DFT results

formula & system & functional & remark & ¹⁷O QCC (C_Q) [MHz] \\
\hline
amorphous InGaZnO4 (cooled at 3 K/ps) & O atom (bonded to 2 In and 2 Zn at 2.03 to 2.21 Å), defect-free, quenched sample 5 & LAK on r²SCAN geometries & such values missed their lab check; a learned potential made the glass & 2.98 \\
amorphous In-Ga-Zn oxide (In:Ga:Zn = 2:1:1) & O atom (bonded to 4 In; 3.68 Å from the defect) at an O vacancy (charge 0; the missing O was bonded to 3 In and 1 Ga; nearest metals In at 1.8 Å, Ga at 1.9 Å, In at 2.6 Å, In at 3.4 Å and In at 3.6 Å) & LAK on r²SCAN geometries & such values missed their lab check; a learned potential made the glass & -1.33 \\
amorphous In-Ga oxide (In:Ga = 1:2) & O atom (bonded to 3 Ga at 1.85 to 1.93 Å), defect-free, quenched sample 2 & r²SCAN with semicore states & such values missed their lab check; a learned potential made the glass & 4.76 \\
non-crystalline In-Zn oxide of metal composition In:Zn = 1:1 & O atom (bonded to 4 In; 2.54 Å from the defect) at an O vacancy holding two H (charge +2; as one H on metal and a hydroxyl; the missing O was bonded to 3 In and 1 Zn; nearest metals Zn at 1.9 Å, In at 2.2 Å, In at 2.2 Å, In at 2.7 Å and Zn at 3.3 Å) & HSE06 on r²SCAN geometries & such values missed their lab check; a learned potential made the glass; the structure isn't a minimum in HSE06 & 2.48 \\